{"formula": "Sc₂Mg₂Tc", "sg": "I4/mmm", "xc": "DFT-r2SCAN", "bare plasma frequency ωpl [eV]": 4.20, "√⟨v_F²⟩ [×10⁵ m/s]": 4.66, "ρλ [×10⁻¹⁶ Ω m²]": 15.3, "minimum plasma energy ħω_p [eV]": 3.91, "plasma frequency along the direction where it is highest [eV]": 4.35, "ρλ along the most favorable axis [×10⁻¹⁶ Ω m²]": 14.9}
{"formula": "LaPt₄Zn", "sg": "P-6m2", "xc": "DFT-r2SCAN", "bare plasma frequency ωpl [eV]": 3.83, "√⟨v_F²⟩ [×10⁵ m/s]": 4.08, "ρλ [×10⁻¹⁶ Ω m²]": 15.0, "minimum plasma energy ħω_p [eV]": 3.48, "plasma frequency along the direction where it is highest [eV]": 4.46, "ρλ along the most favorable axis [×10⁻¹⁶ Ω m²]": 11.4}
{"formula": "V₃Cr₂Mn", "sg": "P4/mmm", "xc": "DFT-r2SCAN", "bare plasma frequency ωpl [eV]": 5.09, "√⟨v_F²⟩ [×10⁵ m/s]": 4.22, "ρλ [×10⁻¹⁶ Ω m²]": 8.90, "minimum plasma energy ħω_p [eV]": 4.67, "plasma frequency along the direction where it is highest [eV]": 5.28, "ρλ along the most favorable axis [×10⁻¹⁶ Ω m²]": 8.08}
{"formula": "MoPd6Pt2", "sg": "C2/m", "xc": "DFT-r2SCAN", "bare plasma frequency ωpl [eV]": 3.66, "√⟨v_F²⟩ [×10⁵ m/s]": 3.16, "ρλ [×10⁻¹⁶ Ω m²]": 13.0, "minimum plasma energy ħω_p [eV]": 3.20, "plasma frequency along the direction where it is highest [eV]": 4.02, "ρλ along the most favorable axis [×10⁻¹⁶ Ω m²]": 11.2}
{"formula": "Sc₄HfZn₅", "sg": "P4/mmm", "xc": "DFT-r2SCAN", "bare plasma frequency ωpl [eV]": 3.44, "√⟨v_F²⟩ [×10⁵ m/s]": 3.44, "ρλ [×10⁻¹⁶ Ω m²]": 16.0, "minimum plasma energy ħω_p [eV]": 2.50, "plasma frequency along the direction where it is highest [eV]": 3.82, "ρλ along the most favorable axis [×10⁻¹⁶ Ω m²]": 12.9}
{"formula": "Sr₂MgAg₆", "sg": "P-3m1", "xc": "DFT-r2SCAN", "bare plasma frequency ωpl [eV]": 4.61, "√⟨v_F²⟩ [×10⁵ m/s]": 6.64, "ρλ [×10⁻¹⁶ Ω m²]": 17.0, "minimum plasma energy ħω_p [eV]": 4.60, "plasma frequency along the direction where it is highest [eV]": 4.64, "ρλ along the most favorable axis [×10⁻¹⁶ Ω m²]": 14.8}
{"formula": "Zr₂ZnGa", "sg": "P4/mmm", "xc": "DFT-r2SCAN", "bare plasma frequency ωpl [eV]": 3.85, "√⟨v_F²⟩ [×10⁵ m/s]": 3.59, "ρλ [×10⁻¹⁶ Ω m²]": 13.2, "minimum plasma energy ħω_p [eV]": 2.81, "plasma frequency along the direction where it is highest [eV]": 4.27, "ρλ along the most favorable axis [×10⁻¹⁶ Ω m²]": 10.8}
{"formula": "LiMgAuSn", "sg": "F-43m", "xc": "DFT-r2SCAN", "bare plasma frequency ωpl [eV]": 3.93, "√⟨v_F²⟩ [×10⁵ m/s]": 9.02, "ρλ [×10⁻¹⁶ Ω m²]": 31.3}
{"formula": "MnCoIrGa", "sg": "F-43m", "xc": "DFT-r2SCAN", "bare plasma frequency ωpl [eV]": 3.98, "√⟨v_F²⟩ [×10⁵ m/s]": 5.24, "ρλ [×10⁻¹⁶ Ω m²]": 16.4}
{"formula": "Y2Zn3Al", "sg": "Fmmm", "xc": "DFT-r2SCAN", "bare plasma frequency ωpl [eV]": 4.06, "√⟨v_F²⟩ [×10⁵ m/s]": 4.98, "ρλ [×10⁻¹⁶ Ω m²]": 16.1, "minimum plasma energy ħω_p [eV]": 3.92, "plasma frequency along the direction where it is highest [eV]": 4.18, "ρλ along the most favorable axis [×10⁻¹⁶ Ω m²]": 15.2}
{"formula": "Ca3Pd4Ga2", "sg": "C2/m", "xc": "DFT-r2SCAN", "bare plasma frequency ωpl [eV]": 4.64, "√⟨v_F²⟩ [×10⁵ m/s]": 6.27, "ρλ [×10⁻¹⁶ Ω m²]": 15.5, "minimum plasma energy ħω_p [eV]": 2.80, "plasma frequency along the direction where it is highest [eV]": 6.46, "ρλ along the most favorable axis [×10⁻¹⁶ Ω m²]": 8.90}
{"formula": "Mo₂CrSi", "sg": "Ama2", "xc": "DFT-r2SCAN", "bare plasma frequency ωpl [eV]": 4.70, "√⟨v_F²⟩ [×10⁵ m/s]": 4.92, "ρλ [×10⁻¹⁶ Ω m²]": 11.1, "minimum plasma energy ħω_p [eV]": 4.57, "plasma frequency along the direction where it is highest [eV]": 4.78, "ρλ along the most favorable axis [×10⁻¹⁶ Ω m²]": 10.8}
{"formula": "MgRuSn", "sg": "P4/nmm", "xc": "DFT-r2SCAN", "bare plasma frequency ωpl [eV]": 2.54, "√⟨v_F²⟩ [×10⁵ m/s]": 3.39, "ρλ [×10⁻¹⁶ Ω m²]": 28.4, "minimum plasma energy ħω_p [eV]": 1.29, "plasma frequency along the direction where it is highest [eV]": 2.98, "ρλ along the most favorable axis [×10⁻¹⁶ Ω m²]": 21.6}
{"formula": "hcp Zn", "sg": "P63/mmc", "xc": "DFT-r2SCAN", "bare plasma frequency ωpl [eV]": 9.09, "√⟨v_F²⟩ [×10⁵ m/s]": 15.6, "ρλ [×10⁻¹⁶ Ω m²]": 9.77, "minimum plasma energy ħω_p [eV]": 8.21, "plasma frequency along the direction where it is highest [eV]": 10.63, "ρλ along the most favorable axis [×10⁻¹⁶ Ω m²]": 7.53, "lab value": "plasma energy = 10.01 eV"}
{"formula": "Mn₂IrGe", "sg": "P4/mmm", "xc": "DFT-r2SCAN", "bare plasma frequency ωpl [eV]": 3.04, "√⟨v_F²⟩ [×10⁵ m/s]": 3.76, "ρλ [×10⁻¹⁶ Ω m²]": 21.9, "minimum plasma energy ħω_p [eV]": 3.02, "plasma frequency along the direction where it is highest [eV]": 3.06, "ρλ along the most favorable axis [×10⁻¹⁶ Ω m²]": 18.4}
{"formula": "Sc₂CuZn", "sg": "P4/mmm", "xc": "DFT-r2SCAN", "bare plasma frequency ωpl [eV]": 4.65, "√⟨v_F²⟩ [×10⁵ m/s]": 4.73, "ρλ [×10⁻¹⁶ Ω m²]": 11.1, "minimum plasma energy ħω_p [eV]": 4.16, "plasma frequency along the direction where it is highest [eV]": 4.87, "ρλ along the most favorable axis [×10⁻¹⁶ Ω m²]": 10.2}